compound	case	theory	remark	transition level above valence band of monoclinic HfO2 (+2/+1) [eV]	transition level below conduction band of monoclinic HfO2 (+2/+1) [eV]	transition level above valence band of amorphous SiO2 (+2/+1) [eV]	transition level below conduction band of amorphous SiO2 (+2/+1) [eV]	transition level above valence band of monoclinic HfO2 (+1/0) [eV]	transition level below conduction band of monoclinic HfO2 (+1/0) [eV]
Mg on Hf's site near the interface of monoclinic HfO2(001) on amorphous SiO2	m-HfO$_2$, 1.2 Å from interface 2, 7×O coordination	HSE06 hybrid DFT	one site in one model; a metastable level; involves a charge at which the stack's own anions bond to each other; this method missed its lab check	1.61	4.07	2.22	5.25	1.12	4.56